Computed values

Formula	Space group	Method	Result
Mg4Ga5Sn	P4/mmm, no. 123	DFT (r2SCAN)	Ga 4s contribution to N(E_F) in states per eV per Ga atom 0.10; Ga 4p contribution to N(E_F) in states per eV per Ga atom 0.41; Sn 5s contribution to N(E_F) in states per eV per Sn atom 0.087; Sn 5p contribution to N(E_F) in states per eV per Sn atom 0.33
In3SbO7	Cmcm, no. 63	DFT (r2SCAN)	mean net atomic charge of In from Bader analysis 2.00 e; mean net atomic charge of Sb from Bader analysis 3.11 e; mean net atomic charge of O from Bader analysis -1.30 e